Simulation summary

Calculations on NaCl-type scandium monophosphide (001) (5.3 Å film) with PW91 (remark: doubtful: it includes the strain energy of another functional's geometry) yield a γ_surf of 0.7 J/m².
With PET-OMAD-S (machine-learned potential), we obtain for orthorhombic C3Hf2Ta (Immm, orthorhombic) a cell volume per atom of 12 Å^3/atom.
With PET-OMat-S (machine-learned potential), we obtain for orthorhombic NiW4 (Fmmm, orthorhombic) a cell volume per atom of 15 Å^3/atom.
With DFT (r2SCAN), we obtain for the (110) surface of ScAlN2 (P4/mmm) (8.7 Å film) (remark: doubtful: it includes the strain energy of another functional's geometry) a γ_surf of 1.1 J/m².
With rSCAN, we obtain for indium at the tin position (In_Sn) in rhombohedral CaF6Sn (R-3, rhombohedral) (1 in 4) a total spin magnetic moment of the cell of 1 Bohr magnetons and a maximum local spin moment of 0.135 Bohr magnetons.
Calculations on antimony at the tellurium position (Sb_Te) (site 4 of 4) in rhombohedral Cd5SeTe4 (R3m, rhombohedral) (25% Sb) with DFT (LDA) yield a calculated gap between the highest occupied and lowest unoccupied levels of 0.000 eV.
With PBE+D3(BJ), we obtain for a nanosheet of P-aurous bromide (3 layers) an average layer spacing d_avg of 6.216 angstrom.
With DFT (r2SCAN), we obtain for PdF2-type magnesium difluoride (001) (7.4 Å film) an ionization potential of 8.6 eV.
With DFT (PBE), we obtain for carbon at the nitrogen position (C_N) (site 4 of 8) in monoclinic GeN4Si2 (Pm, monoclinic) (12.5% C) a total spin magnetic moment of the cell of 1 Bohr magnetons and a maximum local spin moment of 0.701 Bohr magnetons.
With DFT (r2SCAN), we obtain for CsRbZrF6 (P-3m1) a unit-cell edge length a of 6.276 angstrom, a c-axis length of 9.722 angstrom, a crystallographic density Dx of 4.242 g/cm3, an average distance from each atom to its closest neighbor of 2.237 angstrom and an average distance between Cs and its 12 nearest neighbours of 3.138 angstrom.
Calculations on a neutral oxygen vacancy (V_O) (next to 2 Nb) in tetragonal NbO6Sr2Ti (P4/mmm, tetragonal) (30-atom cell, from the pure elements) with DFT (LDA) yield a formation energy of 6.7 eV.
With DFT (PBE), we obtain for cubic Al4As3P (P-43m, cubic) a unit-cell edge length a of 5.678 angstrom.